Simulation summary

We ran r2SCAN meta-GGA on rhombohedral Ba6SrI14 (R-3) and found that its ρ_calc is 4.49 g/cc, its energy relative to competing phases is 18 meV per atom and its E_coh is 3.56 eV/atom.

We ran r2SCAN meta-GGA on monoclinic Ba3Sn2As4 (P2/m) and found that its ρ_calc is 5.27 g/cc, its E_coh is 3.65 eV/atom and its density of states at the Fermi level is 0.032 per eV per atom.

When monoclinic Al2MoO6 (P21/c) is calculated with r2SCAN meta-GGA, the ρ_calc is 4.17 g/cc, the energy relative to competing phases is 32 meV per atom and the E_coh is 6.06 eV/atom.

When hexagonal MgZr8Pb3C6 (P63/mcm) is calculated with r2SCAN meta-GGA, the ρ_calc is 7.95 g/cc, the energy relative to competing phases is 114 meV per atom, the E_coh is 6.35 eV/atom and the density of states at the Fermi level is 0.27 per eV per atom.